{"compound": "LiNiP", "space_group": "No. 129", "method": "PBEsol", "resistivity ρ at 300 K [μΩ·cm]": 27.2}
{"compound": "Sc3PdNi2", "space_group": "No. 123", "method": "r²SCAN", "resistivity ρ at 300 K [μΩ·cm]": 10.6}
{"compound": "Zr4CN3", "space_group": "No. 47", "method": "PBEsol", "resistivity ρ at 300 K [μΩ·cm]": 13.3}
{"compound": "Pt2CuZn", "space_group": "No. 47", "method": "PBEsol", "resistivity ρ at 300 K [μΩ·cm]": 4.0}
{"compound": "Ti4GaSn", "space_group": "C2/m", "method": "PBEsol", "resistivity ρ at 300 K [μΩ·cm]": 35.1}
{"compound": "Nb2VAlN2", "space_group": "No. 44", "method": "PBEsol", "resistivity ρ at 300 K [μΩ·cm]": 81.6}
{"compound": "TiTaWRu", "space_group": "P4mm", "method": "PBEsol", "resistivity ρ at 300 K [μΩ·cm]": 10.0}
{"compound": "ZrNbAlC", "space_group": "No. 186", "method": "PBEsol", "resistivity ρ at 300 K [μΩ·cm]": 19.7}
{"compound": "ScTiMo4", "space_group": "No. 216", "method": "r²SCAN", "resistivity ρ at 300 K [μΩ·cm]": 18.5}
{"compound": "Hf4SbC2As", "space_group": "P-6m2", "method": "r²SCAN", "resistivity ρ at 300 K [μΩ·cm]": 58.2}
{"compound": "MgZn5", "space_group": "No. 155", "method": "PBEsol", "resistivity ρ at 300 K [μΩ·cm]": 9.5, "measured": "MgZn5 (phase not stated): resistivity 23.697 μΩ cm (polycrystal, 313 K, electrical conductivity, deformed sample)"}
{"compound": "Pd4GeSi", "space_group": "No. 123", "method": "PBEsol", "resistivity ρ at 300 K [μΩ·cm]": 7.1}
{"compound": "ZrTiMoN3", "space_group": "No. 149", "method": "r²SCAN", "resistivity ρ at 300 K [μΩ·cm]": 66.5}
{"compound": "BaMgIn3", "space_group": "No. 119", "method": "PBEsol", "resistivity ρ at 300 K [μΩ·cm]": 31.5}
{"compound": "LaScPS", "space_group": "No. 160", "method": "PBEsol", "resistivity ρ at 300 K [μΩ·cm]": 15.7}
{"compound": "AgCu2", "space_group": "No. 139", "method": "r²SCAN", "resistivity ρ at 300 K [μΩ·cm]": 2.5}